compound & symmetry & case & method & remark & result \\
\hline
tetragonal NbIr & P4/mmm & -0.8% biaxial strain parallel to (110) & PET-OMAD-S (machine-learned potential) & - & lowest optical phonon at the zone centre (negative if imaginary) 149.6 cm⁻¹ \\
stannite Cu2ZnGeS4 & I-42m & -0.5% biaxial strain in the (001) plane & hybrid DFT (HSE06) & - & lowest optical phonon at the zone centre (negative if imaginary) 81.98 cm⁻¹ \\
rhombohedral AlB3Sb4 & R3m & - & DFT-PBEsol & - & lowest optical phonon at the zone centre (negative if imaginary) 44.43 cm⁻¹ \\
orthorhombic Mn2FePd & Pmm2 & under 4 GPa & DFT (r2SCAN) & doubtful: the cells may be in different spin or electronic states, so their differences needn't come from the stated change & lowest optical phonon at the zone centre (negative if imaginary) 86.35 cm⁻¹ \\
ZrTi2SSe5 & P3m1 & - & r2SCAN+D3(BJ) & - & lowest optical phonon at the zone centre (negative if imaginary) 24.00 cm⁻¹ \\
cubic Ca2PdRh & Fm-3m & - & DFT-PBEsol & - & lowest optical phonon at the zone centre (negative if imaginary) 92.39 cm⁻¹; electrons' mean free path at 300 K 30.04 nm \\
rhombohedral Ge4SSeTe2 & R3m & - & MACE-MPA-0 (machine-learned potential) & - & lowest optical phonon at the zone centre (negative if imaginary) 40.82 cm⁻¹ \\
cubic BaLu2Se4 & Fd-3m & - & r2SCAN+D3(BJ)-ATM & - & lowest optical phonon at the zone centre (negative if imaginary) 44.08 cm⁻¹; mean electronic relative permittivity 5.260; long-wavelength refractive index (mean over directions) 2.293; birefringence (extraordinary less ordinary index) 0.000 \\